glassy Ge$_{19}$Sb$_{21}$Te$_{60}$ (at.%) was studied in r2SCAN (remark: a learned potential made the glass), where its static k value equals 36.0. Within r2SCAN, glassy SiO$_{2}$–ZrO$_{2}$–Al$_{2}$O$_{3}$–B$_{2}$O$_{3}$ (40 mol% SiO$_{2}$, 31 mol% ZrO$_{2}$, 14.8 mol% Al$_{2}$O$_{3}$, 14.2 mol% B$_{2}$O$_{3}$) (remark: a learned potential made the glass) is found to have a static k value of 8.00. Within r2SCAN, glassy SiO$_{2}$-TiO$_{2}$ (molar ratio 84:16) (remark: a learned potential made the glass) is found to have a static k value of 4.52. Within r2SCAN, glassy SiO$_{2}$–TiO$_{2}$–Al$_{2}$O$_{3}$ (73.3 mol% SiO$_{2}$, 22 mol% TiO$_{2}$, 4.7 mol% Al$_{2}$O$_{3}$) (remark: a learned potential made the glass) is found to have a static k value of 5.30. Within r2SCAN, amorphous Al71Sc29 oxide (remark: a learned potential made the glass) is found to have a static k value of 11.1. Within r2SCAN, glassy SiO$_{2}$–Al$_{2}$O$_{3}$–ZrO$_{2}$ (59.4 mol% SiO$_{2}$, 14.3 mol% Al$_{2}$O$_{3}$, 26.3 mol% ZrO$_{2}$) (remark: a learned potential made the glass) is found to have a static k value of 7.17. amorphous Hf37La31Al25Zr7 oxynitride with 22% N was studied in r2SCAN (remark: a learned potential made the glass), where its static k value equals 20.1. Within r2SCAN, glassy Si$_{0.64}$Al$_{0.31}$Ca$_{0.05}$O$_{1.49}$N$_{0.2}$ (remark: a learned potential made the glass) is found to have a static k value of 6.68. amorphous Si oxynitride with 66% N was studied in r2SCAN (remark: a learned potential made the glass), where its static k value equals 7.10. Within r2SCAN, glassy SnO$_{2}$-Ga$_{2}$O$_{3}$-In$_{2}$O$_{3}$ (molar ratio 71.8:14.7:13.5) (remark: a learned potential made the glass) is found to have a static k value of 13.8. glassy SiO$_{2}$–La$_{2}$O$_{3}$–B$_{2}$O$_{3}$ (84.4 mol% SiO$_{2}$, 8.7 mol% La$_{2}$O$_{3}$, 6.9 mol% B$_{2}$O$_{3}$) was studied in r2SCAN (remark: a learned potential made the glass), where its static k value equals 6.32. Within r2SCAN, glassy SnO$_{2}$–ZnO–HfO$_{2}$–In$_{2}$O$_{3}$ (41.8 mol% SnO$_{2}$, 27.5 mol% ZnO, 20.9 mol% HfO$_{2}$, 9.9 mol% In$_{2}$O$_{3}$) (remark: a learned potential made the glass) is found to have a static k value of 15.6. Within r2SCAN, glassy HfO$_{2}$–ZrO$_{2}$–Al$_{2}$O$_{3}$ (42.8 mol% HfO$_{2}$, 41.6 mol% ZrO$_{2}$, 15.6 mol% Al$_{2}$O$_{3}$) (remark: a learned potential made the glass) is found to have a static k value of 16.9. Within r2SCAN, glassy SiO$_{2}$–CaO (69 mol% SiO$_{2}$, 31 mol% CaO) (remark: a learned potential made the glass) is found to have a static k value of 6.02. Within r2SCAN, amorphous Zn44Ga38In18 oxide (remark: a learned potential made the glass) is found to have a static k value of 13.0. Within r2SCAN, glassy SiO$_{2}$–TiO$_{2}$–Ta$_{2}$O$_{5}$ (47.5 mol% SiO$_{2}$, 39.5 mol% TiO$_{2}$, 13 mol% Ta$_{2}$O$_{5}$) (remark: a learned potential made the glass) is found to have a static k value of 10.5. Within r2SCAN, glassy Ge$_{32}$Sb$_{27}$Se$_{41}$ (at.%) (remark: a learned potential made the glass) is found to have a static k value of 24.9. Within r2SCAN, glassy Si$_{0.68}$B$_{0.2}$Mg$_{0.12}$O$_{0.63}$N$_{0.77}$ (remark: a learned potential made the glass) is found to have a static k value of 6.62. glassy TiO$_{2}$–Al$_{2}$O$_{3}$ (91.9 mol% TiO$_{2}$, 8.1 mol% Al$_{2}$O$_{3}$) was studied in r2SCAN (remark: a learned potential made the glass), where its static k value equals 26.7. Within r2SCAN, glassy In$_{2}$O$_{3}$–Ga$_{2}$O$_{3}$–WO$_{3}$ (61.4 mol% In$_{2}$O$_{3}$, 14 mol% Ga$_{2}$O$_{3}$, 24.6 mol% WO$_{3}$) (remark: a learned potential made the glass) is found to have a static k value of 15.1. glassy In$_{2}$O$_{3}$–SnO$_{2}$–Al$_{2}$O$_{3}$ (25.9 mol% In$_{2}$O$_{3}$, 51.9 mol% SnO$_{2}$, 22.2 mol% Al$_{2}$O$_{3}$) was studied in r2SCAN (remark: a learned potential made the glass), where its static k value equals 13.5. glassy SiO$_{2}$–CaO–Al$_{2}$O$_{3}$–ZnO (66.3 mol% SiO$_{2}$, 24.9 mol% CaO, 3.6 mol% Al$_{2}$O$_{3}$, 5.2 mol% ZnO) was studied in r2SCAN (remark: a learned potential made the glass), where its static k value equals 6.40. Within r2SCAN, amorphous B37N28H27Si8 at 1.893 g/cm³ (remark: a learned potential made the glass) is found to have a static k value of 6.13. Within r2SCAN, glassy Nb$_{2}$O$_{5}$–SiO$_{2}$–TeO$_{2}$ (21.2 mol% Nb$_{2}$O$_{5}$, 8.5 mol% SiO$_{2}$, 70.3 mol% TeO$_{2}$) (remark: a learned potential made the glass) is found to have a static k value of 22.4. Within r2SCAN, glassy Al$_{0.67}$Sc$_{0.33}$O$_{0.7}$N$_{0.53}$ (remark: a learned potential made the glass) is found to have a static k value of 13.8. Within r2SCAN, amorphous Zr48Si22Ti18Hf12 oxide (remark: a learned potential made the glass) is found to have a static k value of 17.6. Within r2SCAN, glassy Ge$_{17}$Se$_{83}$ (at.%) (remark: a learned potential made the glass) is found to have a static k value of 7.44. Within r2SCAN, glassy SnO$_{2}$–Ga$_{2}$O$_{3}$ (79.5 mol% SnO$_{2}$, 20.5 mol% Ga$_{2}$O$_{3}$) (remark: a learned potential made the glass) is found to have a static k value of 13.5. Within r2SCAN, glassy In$_{2}$O$_{3}$–Ga$_{2}$O$_{3}$–MgO (49.2 mol% In$_{2}$O$_{3}$, 20.3 mol% Ga$_{2}$O$_{3}$, 30.5 mol% MgO) (remark: a learned potential made the glass) is found to have a static k value of 14.4. Within r2SCAN, glassy ZrO$_{2}$–La$_{2}$O$_{3}$–SiO$_{2}$ (61.7 mol% ZrO$_{2}$, 23.5 mol% La$_{2}$O$_{3}$, 14.8 mol% SiO$_{2}$) (remark: a learned potential made the glass) is found to have a static k value of 21.6. glassy Si$_{0.4}$Al$_{0.31}$Hf$_{0.29}$O$_{1.51}$N$_{0.23}$ was studied in r2SCAN (remark: a learned potential made the glass), where its static k value equals 9.78. amorphous Al89Ba11 oxynitride with 43% N was studied in r2SCAN (remark: a learned potential made the glass), where its static k value equals 10.2.